Q: What does r2SCAN give for Ga2BeO4 in I-42d (temperature: 300)?
A: The largest eigenvalue of κ_lat (r2SCAN, phonon BTE, T = 300 K) is 25.59 W/mK, the isotope-pure κ_ph at T = 300 K, averaged over directions (BTE, r2SCAN) is 24.96 W/mK, the relative weight of four-phonon processes in the scattering of heat-conducting phonons at 300 K (r2SCAN Boltzmann transport) is 3.2 %, the MFP below which phonons contribute 50% of κ_lat at 300 K (r²SCAN, BTE) is 91.5 nm, the κ_ph,a (300 K, r2SCAN BTE) is 23.98 W/mK and the κ_L along b at 300 K (r2SCAN, phonon BTE) is 23.98 W/mK.

Q: What does r2SCAN give for Ti2O3F2 in I41/amd?
A: The optical dielectric constant entering the Fröhlich polaron model is 4.76.

Q: What does r2SCAN give for Al5Ga27Cd7AgN32 in P3m1?
A: The formation energy is -0.69 eV atom⁻¹.

Q: What does r2SCAN give for KBa3Ti2Ta2O12 in P-4m2?
A: The D_calc is 7.02 g/cc, the decomposition energy (negative if stable) is 3 meV/atom, the cohesive energy per atom is 6.57 eV atom⁻¹ and the DOS(E_F) is 0.21 per eV per atom.

Q: What does derived from AMSET without the carriers' screening of phonons (r2SCAN's bands fitted to HSE06's, with spin-orbit coupling), and from the phonons' Boltzmann equation (r2SCAN) give for kesterite-type ZnAg2GeS4?
A: The peak n-type ZT at 600 K with the lattice thermal conductivity scaled from 300 K is 0.54.

Task: estimate the r2SCAN result for AlMgLiF6 in P-31c (temperature: 300).
Answer: largest eigenvalue of κ_lat (r2SCAN, phonon BTE, T = 300 K) 7.57 W/mK, isotope-pure κ_ph at T = 300 K, averaged over directions (BTE, r2SCAN) 7.51 W/mK, relative weight of four-phonon processes in the scattering of heat-conducting phonons at 300 K (r2SCAN Boltzmann transport) 6.0 %, MFP below which phonons contribute 50% of κ_lat at 300 K (r²SCAN, BTE) 17.9 nm, κ_ph,a (300 K, r2SCAN BTE) 7.43 W/mK and κ_L along b at 300 K (r2SCAN, phonon BTE) 7.43 W/mK

Task: estimate the r2SCAN result for Sn3CuNi2Zr3(10-14) surface in P3m1 (nonmagnetic calculation).
Answer: surface energy per unit area 1.78 J/m2

Q: What does r2SCAN's bands fitted to HSE06's (with spin-orbit coupling) give for ordered AgGa0.5Al0.5Te2 in I-4 (temperature: 600, bands: hse06, carriers: electrons, doping: 19)?
A: The bandgap of the input band structure (HSE06 with SOC) is 1.40 eV.

Task: estimate the r2SCAN result for the (11-20) surface of MgZnS2 in P3m1.
Answer: ionization potential (IP) 6.42 eV

Task: estimate the r2SCAN result for BiGaBa in P3m1.
Answer: mean atomic volume 34.1 Å³/atom

Q: What does HSE06 with spin-orbit coupling give for MoTeSe in P63mc?
A: The calculated electronic band gap is 1.08 eV.

Q: What does r2SCAN give for Cr3Al2Ge4 in C2?
A: The maximum local magnetic moment is 1.97 μB, the saturation magnetic polarisation J_s is 0.00 T, the absolute spin polarisation at the Fermi level is 0.00 % and the energy by which FM order is favored over the best competing order is -50 meV per magnetic atom.